DFT results

According to r2SCAN ΔSCF on r2SCAN+rVV10 geometries, a surface O atom (bonded to Si; accepting an H bond from N, accepting an H bond from O; 0.5 Å below the adsorbate-free surface's top heavy atom) beside reacted Hf(NEtMe)4 (turned into C12H34HfN4 (with H2 from the slab, on O)) on SiO2(101) (α-cristobalite, single SiOH: 4.9 nm⁻²) (coverage 0.61 per nm²) (remark: its lab check passed, but had no case like this; other products may be lower) has a core-level O 1s binding energy (from the vacuum level of the adsorbate-free surface, calibrated to one measured line) of 535.17 eV, a core-level O 1s binding-energy shift (relative to the substrate's own line) of -2.80 eV, an initial-state part of the O 1s shift (relative to the substrate's own line) of -2.11 eV and a final-state (screening) part of the O 1s shift (relative to the substrate's own line) of -0.69 eV.
At the LAK on r2SCAN geometries level, an O atom (bonded to 1 In and 2 Ga; 3.91 Å from the defect) at an O vacancy holding two H (charge +2; as one H on metal and a hydroxyl; the missing O was bonded to 3 Zn; nearest metals Zn at 1.8 Å, Zn at 2.2 Å, Zn at 2.5 Å, Zn at 3.2 Å and In at 3.7 Å) in amorphous InGaZnO4 (cooled at 270 K/ps) (remark: such values missed their lab check; a learned potential made the glass) shows a quadrupole coupling C_Q of ¹⁷O of 4.40 MHz.